First-principles data

[r2SCAN+DMFT at 600 K with a fixed double counting] Y₃Co₆Al₂ (Im3̄m), double counting: fixed, bands: r2scan, kelvin: 600: magnetic-ion character at the poorer band edge in DMFT, set to 0 if gapless or if a wide band determines the gap = 0.00 %
[DFT-HSE06] SrMo6Se6 (P-3): computed Eg^dir = 0.38 eV
[DFT-r2SCAN] KAlSi (P4/nmm): shear modulus = 19.6 GPa, Young's modulus = 47 GPa
[r2SCAN+DMFT at 600 K with a fixed double counting] Ti₄Ta₂C₅ (C2/m): magnetic-ion character at the poorer band edge in DMFT, set to 0 if gapless or if a wide band determines the gap = 0.00 %
[r2SCAN+U] BaV₆O₁₆ (P1̄): bulk elastic modulus = 41 GPa
[r2SCAN+rVV10] KTlBr₄ (I4₁/a), (123) surface plane: γ_surf = 0.20 J/m2
[DFT-r2SCAN] Mg₅Fe₂O₈ (P3̄m1): mass density = 3.87 g/cm^3, energy relative to competing phases = 65 meV atom⁻¹, cohesive energy = 5.20 eV/atom
[r2SCAN+rVV10] HfTiMnNiSi₂ (P2₁/m), (100) surface plane: γ_surf = 2.66 J/m2